First-principles data

Formula & Case & Functional & Remark & Segregation energy from a substitutional site in bulk NiSi2 (negative if bound) [eV] \\
\hline
substitutional As on Si sites at the Σ11 (113)[1-10] symmetric tilt grain boundary of fluorite-type NiSi2 & Si substitutional site, 1.3 Å off the boundary plane, 1 solute/0.72 nm² & r²SCAN & not checked against measurements & -0.24 \\